Computed values

r2SCAN on r2SCAN+rVV10 geometries predicts that a surface Si atom (bonded to H and 2 Si, and to F of the adsorbate; 1.5 Å below the adsorbate-free surface's top heavy atom) beside reacted SF6 (split into F4S (with no bond to the surface) and 2 × F (on Si)) on Si(100)-(2×1):H,OH with one of each on every dimer and all OH along the same edge of the row (surface concentration Γ = 0.85 nm⁻²) (remark: other products may be lower) has a Bader effective charge of silicon in the ground state of 1.35 e and a final-state partial charge on Si from Bader analysis, including the charge of the core hole of 0.50 e.

r2SCAN on r2SCAN+rVV10 geometries gives a Si atom (bonded to 2 H and 2 Cl, and to N of the surface) of intact adsorbed SiH2Cl2 on amorphous Si3N4 (NH2: 4.3 nm⁻², NH: 4.3 nm⁻²) (surface concentration Γ = 0.86 nm⁻²) (remark: one small patch, and a learned potential made the glass; the surface is metastable, as it has a lower form) a Bader effective charge of silicon in the ground state of 2.76 e, a final-state partial charge on Si from Bader analysis, including the charge of the core hole of 2.01 e and a gain in QTAIM electron population of the adsorbate due to the core hole (exaggerates the charge transfer) of 0.30.

r²SCAN gives interstitial K in α-quartz SiO2 (P3221) (charge +1, atom: Si with 4 O at 1.59 to 1.64 Å, 3.0 Å from the defect) a ground-state partial charge on silicon from Bader analysis of 3.23 e and a Δq_Bader(Si) relative to the pristine bulk of 0.00 e.

r2SCAN on r2SCAN+rVV10 geometries gives a surface Si atom (bonded to 4 Ni and Si, and to F of the adsorbate; 0.1 Å above the adsorbate-free surface's top heavy atom; one of 2 alike) beside intact adsorbed MoF6 on bare NiSi(010), in the setting Pnma, whose b is the shortest axis (coverage 0.89 per nm²) (remark: the thin slab distorts; the surface is metastable, as it has a lower form; partly dissociated, with a bond stretched by over 18%; at best metastable, as a reacted form is lower) a Bader effective charge of silicon in the ground state of 0.95 e and a final-state partial charge on Si from Bader analysis, including the charge of the core hole of 0.30 e.